{"compound": "ordered Zr0.25Ti0.75Si0.75Ge0.25", "space_group": "Pm", "system": "biaxially strained by +1.6% in the (001) plane", "method": "GGA-PBEsol", "V/N [Å³ per atom]": 16}
{"compound": "Ge1 Mg1 O4 Sn2", "space_group": "Cm", "system": "at 0.5 GPa", "method": "rev-vdW-DF2", "CBM effective mass [mₑ]": 2.52}
{"compound": "Ca1 Cd1 F4", "space_group": "P4/mmm", "system": "biaxially strained by +0.8% in the (100) plane", "method": "GW (G0W0@PBEsol)", "calculated band gap [eV]": 6.9}
{"compound": "Au2 Ge1 S3", "space_group": "Cc", "method": "HSE", "calculated band gap [eV]": 0.8}